Computed values

1. TiN, hafnium atom occupying a titanium lattice site, substitution level 1/16: optB88-vdW density of states within about 0.4 eV of the Fermi level 0.413 states/eV per atom
2. HfZr3N4 [R-3m], neutral Zr-on-Hf antisite, 32-atom cell: DFT-PBEsol density of states within about 0.4 eV of the Fermi level 0.305 states/eV per atom